Computed values

- one Zn atom on a free-standing octahedral (1T) SnS2 monolayer missing one S atom from its upper face: r2SCAN+rVV10 (remark: this method missed its lab check; a lower state that displaces an atom of the sheet isn't counted) E_bind at the most favourable binding site, free-atom reference, positive when bound 2.10 eV, ΔE at the most stable site vs. bulk Zn -0.41 eV, energy at the global minimum site vs. adatom on the pristine sheet -0.92 eV
- the gas-phase reaction P(OiPr)3 → P(OH)(OiPr)2 + propene: transition-state theory on PBE0-D3(BJ) (remark: not checked against measurements) log10 of the HPL rate constant k∞ in s⁻¹ at 200 °C -11.8, log10 of the HPL rate constant k∞ in s⁻¹ at 300 °C -7.3, log10 of the HPL rate constant k∞ in s⁻¹ at 400 °C -4.1
- IGZO (P2/m, no. 10), N-on-O substitution, Ga and Zn ordered in rows, charge +1, spin 1, on the O site with 2 Ga and 2 Zn at a mean 1.99 Å, about Cs symmetry, nucleus: N with 1 Ga at 1.95 Å and 2 Zn at 2.04 to 2.05 Å, part of the defect and with the most spin: r2SCAN on HSE06 geometries (remark: this charge is never the stable one; in a test radical the isotropic part was over 25% off the all-electron value) a_iso(¹⁴N) 40.4 MHz, axial part b of the ¹⁴N hyperfine interaction (A∥ = a_iso + 2b) -16.9 MHz
- B-precovered Ir(111) (23.3 B per nm²) with adsorbed C2H2, in-plane cell area 1.03 nm²: rev-vdW-DF2 (remark: this method missed its lab check on clean surfaces; the surface itself rearranges; the layer rearranges into a higher form than its reference, and a lower one may exist; the search may have missed a lower arrangement of the layer) adsorption energy E_ads (negative = bound) -4.13 eV, change in E_ads with respect to the pristine surface (positive = less strongly bound) -1.07 eV
- gas-phase dissociation Pt(CO)2(SMe2) → Pt(CO)(SMe2) + CO: B2GP-PLYP-D3(BJ)//ωB97X-D3(BJ) (remark: not checked against measurements) bond cleavage energy at 0 K 0.91 eV
- isolated neutral Cr–Rb atom pair, lowest electronic state found, positive when Rb carries the partial positive charge: scalar-relativistic r2SCAN dipole at 0.6 Å internuclear separation 2.64 D, dipole at 0.7 Å internuclear separation 2.10 D, dipole at 0.8 Å internuclear separation 0.97 D, dipole at 0.9 Å internuclear separation 0.43 D, dipole at 1 Å internuclear separation 0.28 D, dipole at 1.1 Å internuclear separation -0.32 D
- unsupported (011) nanosheet comprising 8 cationic layers of m-ZrO2 (P21/c), 1 O replaced by 2 F apiece on each surface per 38 Å² cell: one-shot HSE06 on r2SCAN+rVV10 orbitals and geometries (remark: not checked against measurements; the k-mesh can miss a band edge) ionisation potential averaged over the two faces 8.95 eV, depth of the conduction band minimum below the vacuum level, averaged over both faces 3.51 eV, computed E_g (counting any surface states) 5.44 eV
- otherwise clean Si(001)-2×1, with one P atom just under the site, reaction SiH2* → SiH* + H* (decomposition of an adsorbed fragment; the group's H moves to a surface Si atom that is two bonds from its site) bridging the two atoms of one dimer (Si and Si), 2.36 nm² cell: transition-state theory on RPBE//r2SCAN+rVV10 (remark: r2SCAN+rVV10 missed its lab check on barriers) log k (base 10, s⁻¹), 400 °C 8.6, log k (base 10, s⁻¹), 600 °C 9.6, log k (base 10, s⁻¹), 800 °C 10.2, log k (base 10, s⁻¹), 1000 °C 10.7
- Si(100)-(2×1), with one H on each dimer atom, etch step (*Si)2(*SiH)SiH + NH3(g) → (*Si)(*SiH)SiH(NH2) + *SiH (NH3 breaking the Si-Si back bond), 1.18 nm² cell: r2SCAN+rVV10 (remark: this method missed its lab check on barriers; a higher saddle may lie on the way) intrinsic activation energy (relative to the adsorbed reactant) 1.47 eV, E_TS relative to the separated reactants 1.22 eV, activation barrier in the reverse direction 0.93 eV, overall energy barrier (largest energy rise from any state to any later state) 1.47 eV
- beta-silicon nitride, vacancy–P defect pair (V(N)–P(Si)), charge -3, spin 1/2, on the N site with 3 Si at a mean 1.74 Å, about Cs symmetry, nucleus: Si with 4 N at 1.63 to 1.78 Å, 4.07 Å from the atom with the most spin: DD-PBE0 on HSE06 geometries (remark: its atoms moved far from the named sites; the isotropic part lacks core polarization) isotropic part of the ²⁹Si hyperfine tensor -23.8 MHz, axial spin-dipolar term b of the ²⁹Si A-tensor (A∥ = a_iso + 2b) -2.43 MHz
- molybdenum (Im-3m, no. 229), unsupported 2.9-nm-thick nanosheet with (110) faces, made, 13-monolayer film, J ∥ [001], 300 K: PBEsol on rescaled r2SCAN geometries (remark: not checked against measurements) ballistic electrical conductance per unit transverse length 49.7 G₀/nm, G_ballistic/A 1.34 ×10¹⁵ S/m², ballistic conductance per unit area normalised by its bulk value 1.02, conductivity normalised by its bulk value at the same constant τ 0.914
- cleavage of the Si–N bond of the silicon nitride cluster model Si(NH2)2(OH)-NHSiH3 by H2SO4 in aqueous solution, 3 more waters included explicitly, 1 mol dm⁻³ etchant with its components already associated, proceeds associatively: ωB97M-V/SMD//B3LYP-D4 (remark: this method missed its lab check) ΔE_elec of the adduct intermediate Int3 vs. separated reactants -171.6 kJ mol⁻¹, electronic energy ΔE of transition state 4 (H transfer) with respect to the free reactants -149.6 kJ mol⁻¹, E(adduct INT4) − E(separated reactants) -161.1 kJ mol⁻¹, electronic energy of the fifth transition state relative to the separated reactants (Si-O forms) -141.8 kJ/mol, relative electronic energy of adduct IM5 (separated reactants as zero) -194.1 kJ mol⁻¹, electronic energy of the sixth transition state relative to the separated reactants (Si-N breaks) -164.5 kJ/mol
- ferroelectric LN (R3c, no. 161), As interstitial defect, at the chemical-potential limit giving the lowest formation energy, Δμ(As) = 0 eV (elemental reference): r2SCAN with HSE06 band edges (remark: a lower state may be missing; not checked against measurements) formation energy E_f of the defect with charge +4 for a Fermi level at the top of the valence band -9.45 eV, formation energy E_f of the defect with charge +1 for a Fermi level at the top of the valence band 2.01 eV, formation energy E_f of the defect with charge -1 for a Fermi level at the top of the valence band 9.66 eV
- bare (110) facet of GaAs, removal of one surface atom as Ga(g), surface area of 1.35 nm² per cell: r2SCAN+rVV10 (remark: not checked against measurements; an upper bound) energy of removal at the most favourable site found, using surface ligands where any are needed 5.01 eV
- gaseous Si(OH)2(OEt)2, name: diethoxydihydroxysilane: ωB97X-D3(BJ) Hirshfeld charge q(Si) 0.55 e, Hirshfeld charge on each OH ligand -0.14 e, Hirshfeld charge on each ethoxo ligand -0.13 e
- AlN(0001), with NH2 on three in four of the top Al atoms and NH3 on the rest, (2,4-dimethylpentadienyl)(ethylcyclopentadienyl)ruthenium adsorbed, 1.00 nm² cell: HSE06-D3(BJ)//r2SCAN+rVV10 (remark: not checked against measurements; crowded by its periodic images; the polar slab has an unscreened field) E_ads of the molecule (negative = bound) -0.83 eV
- TaBr5 adsorbed on α-cristobalite SiO2(101) with 4.9 single silanols per nm², coverage 0.61 per nm², intact: RPBE-D3//r2SCAN+rVV10 (remark: the same calculation in r2SCAN+rVV10 missed its lab check) adsorption energy (negative if bound) -0.88 eV
- surface reaction SiF3I_ads → SiF2I_ads + F_ads on NiSi(111), Ni/Si termination: harmonic transition-state theory on r2SCAN+rVV10//rev-vdW-DF2 (remark: the same calculation in rev-vdW-DF2 missed its lab check on barriers; only an estimate, as no saddle converged) log₁₀ of the forward rate constant k_f (s⁻¹) at 200 °C 8.7, log₁₀ of the forward rate constant k_f (s⁻¹) at 300 °C 9.2, log₁₀ of the forward rate constant k_f (s⁻¹) at 400 °C 9.6, log10(k_rev/s⁻¹) at 300 °C, per site at unit coverages -3.2, reactive sticking coefficient at 300 °C (log10) -3.5
- an isolated pair of neutral K and W atoms, lowest electronic state found, the interaction energy over the bare nuclei's repulsion: scalar-relativistic r2SCAN (remark: not checked against measurements; lacks spin-orbit coupling, which matters here) screening function φ(1.6 Å) 0.00101, screening function φ(1.8 Å) 0.000522, screening function φ(2 Å) 0.000266, screening function φ(2.2 Å) 0.000119, screening function φ(2.4 Å) 2.15e-05, screening function φ(2.6 Å) -4.72e-05
- second intermediate in the aqueous cleavage of the Si-O bond of Si(OPO(OH)2)(OSiH3)2-OSiH3 (a cluster model of SiO2) by HF, 3 further explicit waters, etchant at 1 mol/L, associative path; at this point: adduct: ωB97M-V/SMD//B3LYP-D4 Wiberg index of the scissile Si–O bond to the leaving group 0.40, q_IAO(central Si) 1.92 e, IAO charge on the leaving O -0.85 e, Wiberg index of the Si–F bond just formed 0.49
- amorphous WO3 with 4.1 OH per nm² (a model of tungsten's native oxide), reaction O-[C5H13O2Si]* + Hf(NMe2)4 → O-Hf(NMe2)3* + [C5H13O2Si]NMe2 (Hf(NMe2)4 = tetrakis(dimethylamido)hafnium) at a full inhibitor layer of trimethoxy(propyl)silane (bound by Si(nPr)(OMe)3 + H* → SiC5H13O2* + CH4O; 2.0 per nm²), less one molecule per cell,, 1.46 nm² cell, gas at 10 Pa: transition-state theory on r2SCAN+rVV10 (remark: not checked against measurements; from a constrained structure, not a true saddle; one patch of a glass that a learned potential made; with estimated vibrations) log10(A / s⁻¹) for the reaction from the adsorbed state at 250 °C 9.6, log10[k(250 °C)/s⁻¹] for the adsorbed precursor state reacting -4.8
- B–N hydrolysis (cluster: B(OH)2-NHSiH3, model for: SiBN, reagent and solvent: water), pure water, 3 explicit water molecules added, via the associative pathway: ωB97M-V/SMD//B3LYP-D4 (remark: this method missed its lab check; the change with temperature is unreliable) effective activation Gibbs energy at 80 °C (maximum rise above the lowest preceding minimum, reactants included) 96.1 kJ mol⁻¹, decadic logarithm of the Eyring–Polanyi rate per bond in s⁻¹ at 80 °C in neat water -1.3, effective activation Gibbs energy at 160 °C (maximum rise above the lowest preceding minimum, reactants included) 111.4 kJ mol⁻¹, decadic logarithm of the Eyring–Polanyi rate per bond in s⁻¹ at 160 °C in neat water -0.5
- gas-phase reaction Ti(iBu)Cl3 → TiHCl3 + Me2C=CH2: r2SCAN-D4//PBE0-D3(BJ) (remark: not checked against measurements) reaction enthalpy at 298 K 134.3 kJ mol⁻¹
- bare (001) surface of C54-TiSi2, N atom (bonded to O, and to 2 Si and Ti of the surface) of intact adsorbed NO, adsorption density 0.64 nm⁻²: RPBE ΔSCF on r2SCAN+rVV10 geometries (remark: its lab check passed, but had no case like this; the thin slab distorts; the surface is metastable, as it has a lower form; at best metastable, as a reacted form is lower) N 1s XPS peak position on a Fermi-referenced binding-energy scale calibrated with one measured line 398.67 eV